First-principles data

r²SCAN+D3(BJ) run on Sn2SiGeN4 (Cm, No. 8) finished: calculated band gap = 0.88 eV
r²SCAN+rVV10 run on W2Mo8Cr (C2/m) finished: calculated band gap = 0.00 eV
DFT-LDA run on MgLaCu2, (10-10)-oriented film, about 8 Å thick, with cobalt in place of the outermost copper finished: calculated band gap = 0.00 eV
HISS run on MnP-type VS, (010) surface plane, 6.3 Å slab finished: calculated band gap = 0.00 eV
GGA-PBEsol run on Cs2Ti2Te3Se (P1, No. 1) finished: calculated band gap = 0.25 eV
HSE run on HfTi2AlN (Cmcm, No. 63) finished: calculated band gap = 0.00 eV
AM05 run on Rb3LaCl6 (C2/m, No. 12), (010) surface plane, 16.0 Å slab finished: calculated band gap = 4.57 eV
DFT-LDA run on KCN (Pmmn) finished: calculated band gap = 4.60 eV